| formula | method | Si–H distance in the transition state, breaking bond [Å] | rigid-slab imaginary frequency at the first-order saddle point, given as a positive number [1/cm] | net charge on the adsorbate at the saddle point (Bader partitioning) [e] | zero-point energy correction to the forward activation energy [eV] |
|---|---|---|---|---|---|
| SiHBr₃_ads → SiBr₃_ads + H_ads on silicon-terminated tetragonal MoSi₂(112) | rev-vdW-DF2 | 1.57 | 107 | -0.29 | -0.07 |
| bond scission of adsorbed SiHOH that gives SiOH* and H* on molybdenum (321) | rev-vdW-DF2 | 1.94 | 376 | -0.49 | -0.05 |